Simulation summary

Au₂Pd₂SnSb (space group R3m); DFT (PBEsol) (remark: without LO-TO splitting); highest optical phonon frequency at Γ: 169 cm⁻¹
Ag₂HgCl₂Br₂ (space group C2); GFN1-xTB (tight binding) (remark: doubtful: it relaxed to a cell whose proportions differ from the given one's by over 8%; without LO-TO splitting); highest optical phonon frequency at Γ: 220 cm⁻¹
Co2CuAl (space group Fm-3m); r2SCAN meta-GGA (remark: without LO-TO splitting); highest optical phonon frequency at Γ: 348 cm⁻¹
TaMo₅ (space group Cmmm), biaxially strained by -1% in the (001) plane; PET-OMAD-S (machine-learned potential) (remark: without LO-TO splitting); highest optical phonon frequency at Γ: 262 cm⁻¹
K₂PbHfTe₄ (space group P2/m), under 1 GPa; r2SCAN meta-GGA (remark: without LO-TO splitting); highest optical phonon frequency at Γ: 161 cm⁻¹
LiLu2RuO6 (space group P21/c); r2SCAN meta-GGA (remark: without LO-TO splitting); highest optical phonon frequency at Γ: 688 cm⁻¹
AgPbF₆ (space group P1̄), in the AgSnF₆ lattice; MACE-MPA-0 (machine-learned potential) (remark: without LO-TO splitting); highest optical phonon frequency at Γ: 477 cm⁻¹
Sc₃InN₄ (space group I4/mmm); r2SCAN meta-GGA (remark: without LO-TO splitting); highest optical phonon frequency at Γ: 531 cm⁻¹